Ni-Al-Sn compound Ni₁₂AlSn₃ (P4/mmm) by r2SCAN meta-GGA → net moment 0.08 μB per atom
Cu₂GeO₃ (Cc) by r2SCAN meta-GGA → shear modulus 23.6 GPa, Young's modulus 64.6 GPa, Poisson ratio 0.37, density 5.52 g/cm³, hydrostatic bulk modulus 72.8 GPa, universal anisotropy index 2.1
BaPdBi2 (Cmmm) by r2SCAN+rVV10 → resistivity times mean free path along worst axis 60.7 ×10⁻¹⁶ Ω m²
plutonium nickel gallium silicide (Pu₂Ni₄GaSi₃) (P-4m2) by r2SCAN meta-GGA → resistivity times mean free path along worst axis 50.4 ×10⁻¹⁶ Ω m²
Ni-Ir-Ga compound Ni₃Ir₂Ga₃ (Cmmm) by r2SCAN meta-GGA → mean Bader basin volume (Ni) 11.3 Å³, mean Bader basin volume (Ir) 17.9 Å³, mean Bader basin volume (Ga) 10.6 Å³
C₄H₇NO₅ (P2₁2₁2₁) by r2SCAN+SOC → valence spin splitting 0.00 meV, conduction spin splitting 0.00 meV
Sr-Pd-In compound SrPd₂In₂ (C2/m) by r2SCAN meta-GGA → mean Bader basin volume (Sr) 20.4 Å³, mean Bader basin volume (Pd) 25.0 Å³, mean Bader basin volume (In) 24.8 Å³
Y4AgSeS2 (P2/m) by r2SCAN meta-GGA → electrons per atom (filled shells, S 3p) 4.6, band centre from the Fermi level (filled shells, S 3p) -5.33 eV
Na₃SnSiO₄(BO₃) (P2₁/m) by r2SCAN meta-GGA → electrons per atom (filled shells, B 2p) 1.1, band centre from the valence band top (filled shells, B 2p) -3.54 eV, electrons per atom (filled shells, O 2p) 5.1, band centre from the valence band top (filled shells, O 2p) -2.49 eV
yttrium scandium sulfide (Y₅Sc₃S₈) (R-3m) by r2SCAN meta-GGA → interband ε2 (0.5 eV) 12, interband ε2 (0.75 eV) 4.1, interband ε2 (1 eV) 2.5, interband ε2 (1.25 eV) 2.1, interband ε2 (1.5 eV) 1.8, interband ε2 (2 eV) 1.4
KNaAgBr3 (P21/m) by r2SCAN+rVV10 → energy above hull 33 meV/atom, cohesive energy 2.98 eV/atom, density 3.90 g/cm³
Sr-Pd-Al compound SrPd₂Al₅ (Immm) by r2SCAN meta-GGA → absorption of a small sphere in water (400 to 700 nm) 17 μm²/μm³, absorption of a small sphere in water (700 to 1350 nm) 5.4 μm²/μm³
LuSeBr (Pmmn) by r2SCAN+rVV10 → mean Bader basin volume (Lu) 14.3 Å³, mean Bader basin volume (Se) 34.4 Å³, mean Bader basin volume (Br) 38.1 Å³
calcium lanthanum palladium silicide (CaLaPdSi₂) (C2/m) by r2SCAN meta-GGA → reflectance (450 nm) 42 %, reflectance (550 nm) 42 %, reflectance (633 nm) 44 %, reflectance (650 nm) 44 %
Li₂MnPoO₆ (Pnn2) by r2SCAN meta-GGA → net moment 0.00 μB per atom
Tl₃PmSb₂S₆ (C2/m) by r2SCAN+rVV10 shifted to the HSE06 gap → refractive index at long wavelengths 3.42, electronic permittivity 11.7, refractive index at 589 nm 4.32, birefringence at long wavelengths 0.042, birefringence at 589 nm 0.127, onset of direct absorption at 1 per μm 1.61 eV